With HSE06, we obtain for a near-interface V_Ga at Al<sub>2</sub>SiO<sub>5</sub>/GaN(0001) (d = 6.1 Å from interface 1 into GaN, (0001) Ga-face of GaN abutting Al<sub>2</sub>SiO<sub>5</sub>, NN: 4 N) (remark: one site in one model; a metastable level; the defect moves or rebonds away from this site; not converged with the cell's size; this method missed its lab check; includes rebonding) a vertical CTL from q = +3 to q = +2 with respect to the GaN VBM of 2.13 eV, a structural relaxation energy after vertical charging, q = +3 to q = +2 of 1.08 eV, a vertical CTL from q = +2 to q = +3 with respect to the GaN VBM of -0.03 eV, a structural relaxation energy after vertical charging, q = +2 to q = +3 of 1.08 eV and a configuration coordinate displacement ΔQ for the +3/+2 transition of 4.8 amu^½ Å.

With HSE06, we obtain for a near-interface V_Al in a pseudomorphic Al<sub>0.25</sub>Ga<sub>0.75</sub>N/GaN(0001) heterostructure (in Al<sub>0.25</sub>Ga<sub>0.75</sub>N, 1.0 Å from interface 2 (GaN (000-1), N face, against Al<sub>0.25</sub>Ga<sub>0.75</sub>N), 4 N neighbours) (remark: one site in one model; a metastable level; the defect moves or rebonds away from this site; this method missed its lab check; includes rebonding) a vertical CTL from q = +3 to q = +2 with respect to the GaN VBM of 2.07 eV, a structural relaxation energy after vertical charging, q = +3 to q = +2 of 1.14 eV, a vertical CTL from q = +2 to q = +3 with respect to the GaN VBM of -0.29 eV, a structural relaxation energy after vertical charging, q = +2 to q = +3 of 1.21 eV and a configuration coordinate displacement ΔQ for the +3/+2 transition of 14.4 amu^½ Å.

With HSE06, we obtain for an H interstitial near the interface of pseudomorphic Al<sub>0.5</sub>Ga<sub>0.5</sub>N with GaN(0001) (in GaN, 2.7 Å from the Ga-face GaN(0001)/Al<sub>0.5</sub>Ga<sub>0.5</sub>N interface (no. 1), bonded to 1 N for q = +1 and 3 Ga for q = -1) (remark: one site in one model; a metastable level; its depth differs with its charge; this method missed its lab check; includes rebonding) a vertical CTL from q = 0 to q = -1 with respect to the GaN VBM of 3.10 eV, a structural relaxation energy after vertical charging, q = 0 to q = -1 of 1.11 eV, a vertical CTL from q = -1 to q = 0 with respect to the GaN VBM of 1.07 eV, a structural relaxation energy after vertical charging, q = -1 to q = 0 of 0.92 eV and a configuration coordinate displacement ΔQ for the 0/-1 transition of 3.4 amu^½ Å.